Si-doped ZnO (P63mc, 2.08% of Zn sites substituted, 8.8×10²⁰ cm⁻³), periodic dopants in the neutral charge state, lattice vectors of the r2SCAN-relaxed undoped host, spin-orbit effects omitted by LAK on r2SCAN geometries (remark: the same calculation in HSE06 missed its lab check) → shift of the absorption onset to higher energy on filling the rigid bands of the undoped host with as many electrons 1.615 eV, optical mass for the same number of electrons added to the frozen bands of the undoped host 0.520 m₀, rigid-band unscreened plasma energy of the pristine host at equal electron density 2.16 eV